We ran HSE06-D3(BJ)//r²SCAN+rVV10 on the ligand transfer O* + COF2 → O-COF* + F*, which hands F to a top Al atom (originally bonded to 3 O) on amorphous Al2O3 at zero adsorbate coverage (cell area 1.11 nm²) (remark: not checked against measurements; one patch of a glass that a learned potential made) and found that its adsorption energy before reaction (negative if bound) is -1.41 eV and its energy change from the separated reactants to the product is -2.15 eV.
When the etch step (*CH2)SiF3 + H2O(g) → *CH3 + SiF3(OH)(g) (H2O breaking the last Si-C back bond) on α-cristobalite SiO2(101) surface with 4.9 single silanols/nm² (in-plane cell area of 1.63 nm²) is calculated with HSE06-D3(BJ)//r²SCAN+rVV10 with a CCSD(T) cluster correction (remark: not checked against measurements), the reactant adsorption energy (negative if bound) is -0.56 eV, the reaction energy from separated reactants to separated products is -0.67 eV, the ΔE_rxn from isolated reactants to adsorbed products (before desorption) is -1.35 eV and the E_des of the gaseous product is 0.68 eV.
When the etch step (*Ge)(*GeH)2Ge• + BCl3(g) → (*Ge)(*GeH)2GeCl + BCl2(g) (the dangling bond taking Cl from BCl3) on Ge(110), with one H on each top Ge atom (1.36 nm² cell) is calculated with r²SCAN+rVV10 (remark: not checked against measurements), the reactant adsorption energy (negative if bound) is -0.32 eV and the reaction energy from separated reactants to separated products is 1.22 eV.
When the reaction N-SiH2(NEt2)* + NH2 → N-SiH2(NH2)* + NEt2 (ligand's substitution by a radical; following N-H* + SiH2(NEt2)2 → N-SiH2(NEt2)* + HNEt2; the grafted Si is bonded to one NH of the surface) on β-Si3N4(0001) surface with 6.0 NH2/nm² and 6.0 NH/nm² (surface supercell of 1.50 nm²) is calculated with HSE06-D3(BJ)//r²SCAN+rVV10 with a CCSD(T) cluster correction (remark: not checked against measurements; the surface has already gained unpaired spins), the adsorption energy before reaction (negative if bound) is -0.21 eV.
When the reaction Si-H* + WCl5 → Si-WCl4* + HCl (ligand exchange on a hydrogen-ended surface) on Si(100)-2×1 fully terminated by H–Si–Si–H dimers (simulation cell of area 1.18 nm²) is calculated with rev-vdW-DF2//r²SCAN+rVV10 (remark: not checked against measurements), the reactant adsorption energy (negative if bound) is -0.81 eV, the reaction energy from separated reactants to separated products is -0.18 eV, the E(adsorbed products before desorption) − E(separated reactants) is -0.11 eV and the energy required to desorb the gaseous product is -0.06 eV.